{"formula": "orthorhombic VNbCr2O8", "sg": "Pmmm, No. 47", "xc": "PET-OMat-S (machine-learned potential)", "remark": "without LO-TO splitting", "top optical phonon [cm⁻¹]": 798}
{"formula": "monoclinic W2Ta5", "sg": "C2/m, No. 12", "xc": "vdW-DF-cx", "volume [Å³ per atom]": 17}
{"formula": "cubic NiBa4", "sg": "Pm-3m, No. 221", "xc": "HISS", "volume [Å³ per atom]": 52}
{"formula": "monoclinic ordered Ba0.5Sr0.5NiRh2In4", "sg": "P2/m, No. 10", "xc": "GGA-PBEsol", "energy of formation [eV per atom]": -0.3}
{"formula": "cubic CoLu", "sg": "Pm-3m, No. 221", "xc": "MS-PBEl", "volume [Å³ per atom]": 17}
{"formula": "monoclinic Mo3Ti5C2N2", "sg": "C2, No. 5", "xc": "r²SCAN", "volume [Å³ per atom]": 13}
{"formula": "Lu3ZnN", "sg": "P4/mmm", "xc": "HSE06", "theoretical band gap [eV]": 0.0}
{"formula": "trigonal SnTi2S6", "sg": "P-3m1, No. 164", "xc": "rev-vdW-DF2", "theoretical band gap [eV]": 0.2}
{"formula": "body-centered cubic ruthenium", "xc": "EAM (force field)", "energy relative to the fcc structure [meV/atom]": 64.13}
{"formula": "monoclinic CrZrMg2N4", "sg": "P2/m, No. 10", "xc": "r²SCAN", "net moment [μB per atom]": 0.2}
{"formula": "SrNiMnGe2", "sg": "I-4m2", "xc": "WC", "net moment [μB per atom]": 0.6}
{"formula": "orthorhombic InIrSr", "sg": "Pnma, No. 62", "xc": "SevenNet-l3i5 (machine-learned potential)", "volume [Å³ per atom]": 24}
{"formula": "Sc4PtNi2Ga", "sg": "R-3m", "xc": "vdW-DF2", "energy of formation [eV per atom]": -0.8}
{"formula": "orthorhombic ordered HgMnS0.5Te1.5", "sg": "Pmmm, No. 47", "xc": "GGA-PBEsol", "density of states within about 0.2 eV of the Fermi level [states/eV per atom]": 0.401, "spin polarisation near the Fermi level [%]": 21.68, "largest spin moment on one atom [μB]": 4.171}
{"formula": "cubic WHfAg2O6", "sg": "Fm-3m, No. 225", "xc": "QSGW", "theoretical band gap [eV]": 3.7}
{"formula": "monoclinic B6As5Sb", "sg": "Cm, No. 8", "case": "biaxial ε∥ = +1%, (001) plane", "xc": "GGA-PBEsol", "hole mass (harmonic mean over directions) [m_e]": 0.232, "energy relative to the unstrained cell [meV/atom]": 2.576, "mean in-plane stress, positive in tension [GPa]": 2.883}